Simulation summary

formula & case & theory & remark & result \\
\hline
interstitial C at the metastable form of the coincidence interface of NiAl(110) with N-terminated wurtzite AlN(000-1) & area per solute 0.93 nm², supercell with 8:11 surface cells, rotation angle 12.4°, in-plane strains in AlN of 3.7% and -2.7% & RPBE & not checked against measurements; an idealized interface, with no sites tried inside the AlN; the clean interface may be only metastable & segregation energy from an interstitial site in bulk NiAl (negative if bound) (most stable site) -1.87 eV \\
cleavage of the Si–O bond in Si(OH)$_2$F-OH by aqueous H$_3$PO$_4$ & microsolvated by 3 extra waters, 1 mol/L etchant, associative route & r²SCAN-D4/SMD//B3LYP-D4 & this method missed its lab check & Gibbs energy of the reactant complex relative to the separated reactants (25 °C) 5.8 kJ/mol; Gibbs energy of the first transition state relative to the separated reactants (Si-O forms, 25 °C) 31.4 kJ/mol; Gibbs energy of the first intermediate relative to the separated reactants (adduct, 25 °C) 17.1 kJ/mol; Gibbs energy of the second intermediate relative to the separated reactants (adduct, 25 °C) 28.7 kJ/mol; Gibbs energy of the third transition state relative to the separated reactants (Si-O breaks, 25 °C) 37.5 kJ/mol; Gibbs energy of the product complex relative to the separated reactants (25 °C) 6.8 kJ/mol \\
amorphous In-Ga-Zn-O (In:Ga:Zn = 2:1:1) & In atom (bonded to 5 O at 2.05 to 2.48 Å), quenched sample no. 4, free of defects & HSE06 on r²SCAN geometries & such values missed their lab check, which had only other elements; a learned potential made the glass & quadrupole coupling C_Q of ¹¹⁵In -312 MHz \\
zircon-type hafnium silicate & hafnium–oxygen divacancy (Vac$_\text{Hf}$–Vac$_\text{O}$), lowest-energy configuration for each charge state & DD-r²SCAN & not checked against measurements & lowest principal value of the elastic dipole (positive if it expands the crystal) (charge -2, Fermi level at the valence band top) 8.0 eV; middle principal value of the elastic dipole (positive if it expands the crystal) (charge -2, Fermi level at the valence band top) 11.4 eV; highest principal value of the elastic dipole (positive if it expands the crystal) (charge -2, Fermi level at the valence band top) 25.1 eV \\